Calculated properties

Task: estimate the BEEF-vdW result for monoclinic Mn₃FeB₄ in Pm.
Answer: density of states within about 0.4 eV of the Fermi energy 0.473 states/eV per atom, near-E_F spin polarization -22.66 % and highest spin magnetic moment among all atomic sites 2.025 Bohr magnetons